Simulation summary

Formula, Symmetry, Case, Method, Remark, Result
monoclinic Pt₂BiSbSe₂, "Pm, #6", -, BEEF-vdW, "doubtful: the average over energy may be far from the value at the Fermi level itself, and can even change the other way", "near-Fermi-level density of states (DOS, window half-width ≈ 0.4 eV) 0.454 states/eV per atom"
tetragonal Hf₂ZrNbN₄, "I-4m2, #119", -, r²SCAN+SOC, -, "near-Fermi-level density of states (DOS, window half-width ≈ 0.4 eV) 0.367 states/eV per atom"
cubic Pd₃TlH, "Pm-3m, #221", "neutral palladium vacancy defect, supercell of 40 atoms", PBEsol, -, "near-Fermi-level density of states (DOS, window half-width ≈ 0.4 eV) 0.159 states/eV per atom"
hexagonal Zr₆GaSb₂, "P-62m, #189", -, HISS, -, "near-Fermi-level density of states (DOS, window half-width ≈ 0.4 eV) 0.291 states/eV per atom"
Zr4FeNi, I422, "Co substituting for Ni, 1 in 4", HISS, doubtful: the cell isn't fully relaxed, "near-Fermi-level density of states (DOS, window half-width ≈ 0.4 eV) 0.581 states/eV per atom"
orthorhombic Y₂PtSi₃, "Fmmm, #69", "neutral yttrium vacancy defect (next to 4 Pt and 8 Si), supercell of 24 atoms", r²SCAN+SOC, -, "near-Fermi-level density of states (DOS, window half-width ≈ 0.4 eV) 0.308 states/eV per atom"
trigonal BaCa₃Pd₈, "P3m1, #156", "substitutional lanthanum impurity at the calcium site (next to 4 Ca and 12 Pd), site fraction 1/9", r²SCAN, -, "near-Fermi-level density of states (DOS, window half-width ≈ 0.4 eV) 0.353 states/eV per atom"
TaMoS3Se, P3m1, -, r²SCAN+D3(BJ)-ATM, -, "near-Fermi-level density of states (DOS, window half-width ≈ 0.4 eV) 0.341 states/eV per atom"
monoclinic MgPd₂Cu, "C2/m, #12", "substitutional lithium impurity at the copper site, site fraction 1/8", HSE06, -, "near-Fermi-level density of states (DOS, window half-width ≈ 0.4 eV) 0.165 states/eV per atom"
CaLa2CoBi, P2/m, "Ba substituting for La, 1 in 12", HSE12s, -, "near-Fermi-level density of states (DOS, window half-width ≈ 0.4 eV) 0.478 states/eV per atom"
monoclinic YAg₅Al₇, "C2, #5", "substitutional cadmium impurity at the aluminum site (next to 6 Ag, 7 Al and 1 Y), site fraction 1/14", r²SCAN, -, "near-Fermi-level density of states (DOS, window half-width ≈ 0.4 eV) 0.240 states/eV per atom"
tetragonal NbNi₂Al₃, "P4/mmm, #123", "neutral aluminum vacancy defect (4-fold site), supercell of 24 atoms", TM, -, "near-Fermi-level density of states (DOS, window half-width ≈ 0.4 eV) 0.517 states/eV per atom"
Nb6RhNi, Pm-3, "neutral Ni-on-Rh antisite, 32-atom cell", SCAN, -, "near-Fermi-level density of states (DOS, window half-width ≈ 0.4 eV) 0.934 states/eV per atom"
trigonal Pd₂Ge, "P31m, #157", "substitutional titanium impurity at the palladium site (11-fold site), site fraction 1/18", r²SCAN, -, "near-Fermi-level density of states (DOS, window half-width ≈ 0.4 eV) 0.326 states/eV per atom"
ZrPt7Ge2, Fmmm, "Fe substituting for Pt (10-fold site), 1 in 21", PBEsol, -, "near-Fermi-level density of states (DOS, window half-width ≈ 0.4 eV) 0.348 states/eV per atom; spin polarization near the Fermi level -13.70 %; net spin magnetic moment per cell 1.162 μ_B; maximum spin magnetic moment on a single atom 1.454 μ_B"
MnCrPt6, P4/mmm, -, PBEsol, -, "near-Fermi-level density of states (DOS, window half-width ≈ 0.4 eV) 1.012 states/eV per atom; spin polarization near the Fermi level 52.04 %; maximum spin magnetic moment on a single atom 3.696 μ_B; M_orb for the most magnetic atomic species 0.048 μ_B; mixing energy relative to MnPt₃ and CrPt₃ in the Pm-3m structure 6.220 meV per atom"
orthorhombic VAl₂Fe, "Fmmm, #69", -, PBEsol, -, "near-Fermi-level density of states (DOS, window half-width ≈ 0.4 eV) 0.849 states/eV per atom; spin polarization near the Fermi level 6.61 %; maximum spin magnetic moment on a single atom 1.867 μ_B"
tetragonal Zr₃Se₂, "I4/mmm, #139", "substitutional carbon impurity at the selenium site, 3.85% C doping", r²SCAN+SOC, -, "near-Fermi-level density of states (DOS, window half-width ≈ 0.4 eV) 0.463 states/eV per atom"
monoclinic NaTi₅Se₈, "C2/m, #12", "neutral titanium vacancy defect (site 3 of 3), supercell of 28 atoms", HSE06, -, "near-Fermi-level density of states (DOS, window half-width ≈ 0.4 eV) 0.371 states/eV per atom"
tetragonal Fe₂Ir₉Rh, "P4/mmm, #123", "neutral rhodium vacancy defect, supercell of 48 atoms", r²SCAN, -, "near-Fermi-level density of states (DOS, window half-width ≈ 0.4 eV) 0.943 states/eV per atom; spin polarization near the Fermi level 12.99 %; maximum spin magnetic moment on a single atom 3.227 μ_B"
W, Pm-3n, -, HSE06, -, "near-Fermi-level density of states (DOS, window half-width ≈ 0.4 eV) 0.267 states/eV per atom"
monoclinic MgCo₂V₂O₈, "C2/m, #12", -, PBEsol, -, "near-Fermi-level density of states (DOS, window half-width ≈ 0.4 eV) 0.490 states/eV per atom; spin polarization near the Fermi level -81.67 %; maximum spin magnetic moment on a single atom 2.467 μ_B"
orthorhombic ZrTiTa₂Si₈, "Amm2, #38", "neutral silicon antisite on the tantalum site, supercell of 36 atoms", PBEsol, doubtful: it relaxed to a cell whose proportions differ from the given one's by over 8%, "near-Fermi-level density of states (DOS, window half-width ≈ 0.4 eV) 0.379 states/eV per atom"
rhombohedral dicalcium nitride, "R-3m, #166", -, LDA, -, "near-Fermi-level density of states (DOS, window half-width ≈ 0.4 eV) 0.315 states/eV per atom"